First-principles data

ZnIn2Se3S (space group P1) / r²SCAN / hole effective mass in the Fröhlich model 0.67 mₑ / electron Fröhlich mass 0.16 mₑ
MgZnSe2 (space group Pmc2_1) / r²SCAN / hole effective mass in the Fröhlich model 1.2 mₑ / electron Fröhlich mass 0.18 mₑ